Simulation summary

Compound  Space group  Method  c33 [GPa]  c44 [GPa]  Hill-averaged Poisson ratio  Aggregate compressional wave velocity VP [km/s]  Polycrystalline transverse sound velocity [km/s]  Elastic Debye temperature θD [K]
Zr₄C₃  R3̄m  r2SCAN  298.4  57.27  0.253  6.776  3.896  522.7